## amorphous phase of In-Ga-Zn-O with 5:1:3 cation stoichiometry, Zn atom (neighbours O at 1.87, 1.87 and 1.98 Å; nearest metal In at 3.12 Å; 2.34 Å from the defect) at an O vacancy (charge +2; the missing O was bonded to 1 In and 3 Zn; nearest metals Zn at 2.2 Å, In at 2.2 Å, Zn at 2.3 Å, Zn at 2.3 Å and In at 2.8 Å)
r2SCAN ΔSCF results
remark: not checked against measurements; a learned potential made the glass; without the cell's charged background, about 0.2 eV higher per unit of positive charge
Zn 2p chemical shift in binding energy, referenced to the average of all Zn sites in the defect-free film: 0.66 eV

## amorphous phase of In-Ga-Zn-O with 2:1:3 cation stoichiometry, Zn atom (neighbours O at 1.95, 1.96 and 2.00 Å; H at 1.66 Å; nearest metal Zn at 2.76 Å; 1.66 Å from the defect) at an O vacancy holding one H (charge +1; as H on metal; the missing O was bonded to 1 Ga and 3 Zn; nearest metals Zn at 1.8 Å, Zn at 2.0 Å, Zn at 2.3 Å, Ga at 2.9 Å and Zn at 3.4 Å)
HSE06 ΔSCF on r2SCAN geometries results
remark: not checked against measurements; a learned potential made the glass; without the cell's charged background, about 0.2 eV higher per unit of positive charge
Zn 2p chemical shift in binding energy, referenced to the average of all Zn sites in the defect-free film: -0.21 eV

## a-SiO2/a-InGaZnO4 stack (model 2), Zn atom (bonded to 4 O at 1.93 to 2.15 Å; 3.7 Å from the defect's centre; 1.1 Å into the amorphous InGaZnO4 from the interface) at an O vacancy with added H (charge +3; 2.4 Å into the amorphous InGaZnO4 from the interface) in a stack
r2SCAN ΔSCF on HSE06 geometries results
remark: atoms' shifts narrowly missed their lab check; one small model of the interface; includes a wider rearrangement of the stack; an unsure alignment; atoms move off their sites; the passivant doesn't stay bonded at the defect
XPS binding-energy shift of Zn 2p from the same atom's defect-free value: 0.11 eV

## amorphous phase of In-Ga-Zn-O with 4:1:1 cation stoichiometry, Zn atom (with a share of the trapped electrons; neighbours O at 1.93, 1.94 and 2.15 Å; nearest metal In at 2.64 Å; 1.76 Å from the defect) at an O vacancy with one H 3.6 Å away (charge -1; as H on metal; the missing O was bonded to 2 In, 1 Ga and 1 Zn; the metals nearest to the vacant site are Zn at 1.8 Å, In at 1.8 Å, Zn at 2.5 Å, In at 2.7 Å and In at 3.5 Å)
LAK ΔSCF on r2SCAN geometries results
remark: not checked against measurements; a learned potential made the glass; it may ionize in a larger cell; metals trap two of the electrons, and in HSE06 such forms are almost never as stable as charge +1; without the cell's charged background, about 0.2 eV higher per unit of positive charge
Zn 2p chemical shift in binding energy, referenced to the average of all Zn sites in the defect-free film: -0.29 eV

## amorphous phase of In-Ga-Zn-O with 1:3:6 cation stoichiometry, Zn atom (with a share of the trapped electrons; neighbours O at 1.94, 1.98 and 1.99 Å; nearest metal Zn at 2.39 Å; 3.46 Å from the defect) at interstitial H (charge -1; as a hydroxyl; nearest metals Zn at 2.2 Å, Zn at 2.4 Å, Ga at 2.4 Å, Zn at 2.7 Å and Zn at 2.8 Å)
LAK ΔSCF on r2SCAN geometries results
remark: not checked against measurements; a learned potential made the glass; metals trap two of the electrons, and in HSE06 such forms are almost never as stable as charge +1; includes a lasting rearrangement of the glass; without the cell's charged background, about 0.2 eV higher per unit of positive charge
Zn 2p chemical shift in binding energy, referenced to the average of all Zn sites in the defect-free film: -0.49 eV

## cubic zinc selenide, substitutional phosphorus on the selenium site (PSe), charge -1, atom: Zn with 1 P at 2.28 Å and 3 Se at 2.50 Å, 2.3 Å from the defect
HSE06 ΔSCF on r2SCAN geometries results
remark: such values missed their lab check, which had only other elements
Zn 2p XPS chemical shift relative to the defect-free host: -0.79 eV

## a-InGaZnO4 model prepared by cooling at 270 K/ps, Zn atom (neighbours O at 1.90, 2.00 and 2.04 Å; H at 1.66 Å; nearest metal Ga at 2.80 Å; 1.66 Å from the defect) at an O vacancy with one H 3.5 Å away (charge -1; as H on metal; the missing O was bonded to 1 In and 3 Zn; the metals nearest to the vacant site are In at 1.6 Å, In at 1.8 Å, Zn at 2.0 Å, Zn at 3.6 Å and In at 3.9 Å)
LAK ΔSCF on r2SCAN geometries results
remark: not checked against measurements; a learned potential made the glass; metals trap two of the electrons, and in HSE06 such forms are almost never as stable as charge +1; includes a lasting rearrangement of the glass; without the cell's charged background, about 0.2 eV higher per unit of positive charge
Zn 2p chemical shift in binding energy, referenced to the average of all Zn sites in the defect-free film: 0.39 eV

## a-Ga-Zn-O (cation ratio Ga:Zn = 1:2), Zn atom (neighbours O at 1.92, 2.06 and 2.28 Å; H at 1.55 Å; nearest metal Zn at 3.26 Å; 1.55 Å from the defect) at interstitial H (charge -1; as H on metal; nearest metals Zn at 1.6 Å, Ga at 2.9 Å, Zn at 3.0 Å, Zn at 3.2 Å and Ga at 3.4 Å)
r2SCAN ΔSCF results
remark: not checked against measurements; a learned potential made the glass; usually not the lowest form at this charge; without the cell's charged background, about 0.2 eV higher per unit of positive charge
Zn 2p chemical shift in binding energy, referenced to the average of all Zn sites in the defect-free film: -0.33 eV

## amorphous Al2O3 on amorphous InGaZn4O7, Zn atom (bonded to 1 N at 1.88 Å and 2 O at 1.96 to 2.11 Å; bonded to the added N; 2.8 Å into the amorphous InGaZn4O7 from the interface) at an O vacancy with added N (charge -1; 2.1 Å into the amorphous InGaZn4O7 from the interface) in a stack
r2SCAN ΔSCF on HSE06 geometries results
remark: atoms' shifts narrowly missed their lab check; one small model of the interface
Zn 2p XPS peak shift toward higher binding energy from the average position inside the amorphous InGaZn4O7 before the defect is introduced: -0.42 eV

## a-In-Zn-O (cation ratio In:Zn = 1:3), Zn atom (neighbours O at 1.86, 1.94, 1.97 and 2.06 Å; nearest metal In at 2.96 Å; 2.44 Å from the defect) at interstitial H (charge +1; as a hydroxyl; nearest metals Zn at 2.4 Å, Zn at 2.4 Å, Zn at 2.6 Å, Zn at 2.6 Å and In at 2.6 Å)
r2SCAN ΔSCF results
remark: not checked against measurements; a learned potential made the glass; without the cell's charged background, about 0.2 eV higher per unit of positive charge
Zn 2p chemical shift in binding energy, referenced to the average of all Zn sites in the defect-free film: 0.11 eV

## a-In-Zn-O (cation ratio In:Zn = 1:1), Zn atom (neighbours O at 1.92, 1.94 and 1.95 Å; H at 1.65 Å; nearest metal In at 2.90 Å; 1.65 Å from the defect) at an O vacancy holding one H (charge +1; as H on metal; the missing O was bonded to 3 In and 1 Zn; nearest metals Zn at 1.8 Å, In at 2.2 Å, In at 2.3 Å, In at 2.8 Å and In at 2.9 Å)
r2SCAN ΔSCF results
remark: not checked against measurements; a learned potential made the glass; without the cell's charged background, about 0.2 eV higher per unit of positive charge
Zn 2p chemical shift in binding energy, referenced to the average of all Zn sites in the defect-free film: 0.50 eV

## zinc-blende GaAs in F-43m, B on Ga's site next to Zn on Ga's site, charge -1, atom: Zn with 4 As at 2.44 to 2.47 Å, part of the defect
r2SCAN ΔSCF results
remark: such values missed their lab check, which had only other elements; one k-point can split like atoms by about 0.3 eV
Zn 2p XPS chemical shift vs. Zn on the Ga site (q = -1): 0.03 eV
initial-state term of ΔE_B(Zn 2p) (reference: Zn on the Ga site, defect charge -1): 0.02 eV
final-state relaxation contribution to the Zn 2p BE shift (reference: Zn on the Ga sublattice at charge -1): 0.01 eV

## a-In-Zn-O (cation ratio In:Zn = 5:1), Zn atom (neighbours O at 1.98, 1.98 and 2.05 Å; H at 1.63 Å; nearest metal In at 3.16 Å; 1.63 Å from the defect) at an O vacancy holding two H (charge +2; as one H on metal and a hydroxyl; the missing O was bonded to 2 In and 1 Zn; nearest metals Zn at 1.9 Å, In at 2.3 Å, In at 2.5 Å, Zn at 2.7 Å and In at 3.4 Å)
HSE06 ΔSCF on r2SCAN geometries results
remark: not checked against measurements; a learned potential made the glass; without the cell's charged background, about 0.2 eV higher per unit of positive charge
Zn 2p chemical shift in binding energy, referenced to the average of all Zn sites in the defect-free film: 0.35 eV

## a-Ga-Zn-O (cation ratio Ga:Zn = 1:1), Zn atom (neighbours O at 1.93, 1.98, 2.23 and 2.36 Å; H at 1.69 Å; nearest metal Zn at 2.74 Å; 1.69 Å from the defect) at interstitial H (charge -1; as H on metal; nearest metals Zn at 1.7 Å, Zn at 1.7 Å, Zn at 2.8 Å, Zn at 3.1 Å and Ga at 3.2 Å)
LAK ΔSCF on r2SCAN geometries results
remark: not checked against measurements; a learned potential made the glass; usually not the lowest form at this charge; without the cell's charged background, about 0.2 eV higher per unit of positive charge
Zn 2p chemical shift in binding energy, referenced to the average of all Zn sites in the defect-free film: 0.03 eV

## amorphous In-Ga-Zn oxide (In:Ga:Zn = 3:1:1), metal atom (of those within 4 Å) whose 1s level changes most at an O vacancy (charge +2)
LAK ΔSCF on r2SCAN geometries results
remark: not checked against measurements; a learned potential made the glass; without the cell's charged background, about 0.2 eV higher per unit of positive charge; some sites include a lasting rearrangement of the glass
average Zn 2p binding energy shift for 8 sites occupied by Zn, with respect to the Zn average in the defect-free film: 0.63 eV
lowest Zn 2p chemical shift from the mean zinc binding energy in the defect-free film (8 sites where the atom is zinc): 0.14 eV
XPS binding-energy shift of Zn 2p from the zinc average in the defect-free film (highest value among 8 sites where the probed atom is Zn): 0.97 eV
avg. ΔBE(Zn 2p) (3 sites bonded to 3 O, vs. mean Zn BE of the defect-free film): 0.75 eV
avg. ΔBE(Zn 2p) (5 sites bonded to 4 O, vs. mean Zn BE of the defect-free film): 0.56 eV

## a-In-Zn-O (cation ratio In:Zn = 2:1), Zn atom (neighbours O at 1.96, 1.97, 2.01 and 2.02 Å; nearest metal Zn at 2.75 Å; 2.35 Å from the defect) at interstitial H (charge +1; as a hydroxyl; nearest metals Zn at 2.3 Å, In at 2.6 Å, In at 2.7 Å, In at 2.7 Å and In at 2.8 Å)
LAK ΔSCF on r2SCAN geometries results
remark: not checked against measurements; a learned potential made the glass; the structure isn't a minimum in HSE06; without the cell's charged background, about 0.2 eV higher per unit of positive charge
Zn 2p chemical shift in binding energy, referenced to the average of all Zn sites in the defect-free film: 0.36 eV